First-principles data

Ga5NiLa3 (P-62m)
functional: r2SCAN meta-GGA
states at the Fermi level: 0.52 per eV per atom

KCsGeS3 (C2/m)
functional: r2SCAN meta-GGA
r2SCAN gap without the coupling: 2.62 eV

Bi4Pt2Sr (P4_2/mnm)
functional: r2SCAN+rVV10
permittivity at 633 nm (ε1): -5.2
permittivity at 633 nm (ε2): 24

Zn3AgY (Cmcm)
functional: r2SCAN meta-GGA
energy of formation: -0.3 eV per atom

Sr3SeO6 (R-3)
functional: r2SCAN+SOC
valence spin splitting: 0.00 meV
valence spin splitting coefficient α: 0.00 eV Å
conduction spin splitting: 0.00 meV
conduction spin splitting coefficient α: 0.00 eV Å

ordered Zr0.5Ti0.5 (Pmc2_1)
functional: r2SCAN meta-GGA
plasma frequency: 2.06 eV
rms Fermi velocity: 2.16 ×10⁵ m/s
resistivity times mean free path: 27.6 ×10⁻¹⁶ Ω m²
lowest plasma frequency: 1.53 eV
highest plasma frequency: 2.34 eV
resistivity times mean free path along best axis: 19.2 ×10⁻¹⁶ Ω m²

W3Ta4Ti (Pmmm)
functional: r2SCAN meta-GGA
permittivity at 633 nm (ε1): -2.3
permittivity at 633 nm (ε2): 15

VZrBa2S6 (Fm-3m)
functional: r2SCAN meta-GGA
nearest neighbours (V–S): 2.37 Å
nearest neighbours (Zr–S): 2.51 Å
nearest neighbours (Ba–S): 3.45 Å

VTlO2F2 (P2_1/m)
functional: r2SCAN shifted to the HSE06 gap
onset of direct absorption at 1 per μm: 3.47 eV
theoretical onset above band gap: 0.65 eV
onset of direct absorption at 10 per μm: 3.55 eV
direct absorption at 589 nm: 0.00 per μm
efficiency of an ideal solar cell 0.5 μm thick by direct absorption: 1.1 %

Mg5CuO6 (C2/m)
functional: HSE06 hybrid DFT
theoretical least direct gap: 3.67 eV

GaPdYCa (F-43m)
functional: r2SCAN meta-GGA
colour CIELAB (L*): 63
colour CIELAB (a*): -2
colour CIELAB (b*): -8
colour CIELAB (C*): 8

Ba3TeO6 (R-3)
functional: r2SCAN meta-GGA
elastic constant (C15): 3.7 GPa